Crystal	Space group	Case	Theory	Remark	Result
perovskite KVF3	Pm-3m	Ba substituting for K, 1 in 8	PBEsol+DMFT	not the ground state; doubtful: the result may have an error that comes from the set-up or the analysis	largest lasting magnetic moment of any d shell in the paramagnetic regime 2.978 μB; largest instantaneous d-shell moment m_inst 3.000 μB
V-Cr-Co compound V4CrCo	P4/mmm, no. 123	(1 1 0) facet, film thickness 4.1 Å	DFT-r2SCAN	-	surface energy per unit area 2.9 J/m²
Sr4MoAlO8	Cmmm	neutral Mo interstitial, 28-atom cell	BEEF-vdW	doubtful: differences from other cells or methods may come from unequal k-meshes, smearings or other settings	largest atomic spin magnetic moment 2.840 μB
Co6Pd3PtNi6	Fmm2	-	PET-OMat-S (machine-learned potential)	-	compression modulus 175 GPa
iron cobalt silicide (FeCoSi)	Pnma, no. 62	germanium atom occupying a silicon lattice site (GeSi), sublattice concentration 1/8	DFT-HSE06	doubtful: the cells may be in different spin or electronic states, so their differences needn't come from the stated change	DOS within ~0.4 eV of E_F 0.210 states/eV per atom; near-E_F spin polarization 2.33 %; net spin magnetisation per cell 32.11 μB; largest atomic spin magnetic moment 3.107 μB
Ga5P3As2	Imm2, no. 44	(0 1 0) facet, film thickness 9.8 Å	DFT-PBEsol	-	surface energy per unit area 0.7 J/m²
Ba2Pd6SiAs	R-3m	neutral Ba vacancy, 30-atom cell, from the pure elements	SCAN+rVV10	doubtful: it includes the strain energy of another functional's geometry	formation energy 3.9 eV
Ca-Cu-In compound CaCu4In	F-43m, no. 216	neutral nitrogen at an interstitial site (N_i), 24-atom supercell, referenced to the pure elements	DFT (LDA)	doubtful: it includes the strain energy of another functional's geometry	formation energy 0.2 eV
manganese platinum antimonide (MnPt3Sb8)	R-3, no. 148	(0001) facet, film thickness 3.7 Å	DFT-PBEsol	not the ground state	surface energy per unit area 0.7 J/m²
Ti6GeSi2	P31m, no. 157	neutral germanium vacancy (VGe), 54-atom supercell, referenced to the pure elements	optB86b-vdW	doubtful: it includes the strain energy of another functional's geometry	formation energy 2.6 eV
MgCuZn2Se4	I-42m	-	DFT-PBEsol	-	lowest optical phonon frequency at Γ (imaginary shown as negative) 68.52 1/cm
B1 lanthanum arsenide	-	-	SevenNet-0 (machine-learned potential)	-	highest Gamma-point phonon wavenumber of the calculated cell 130.1 1/cm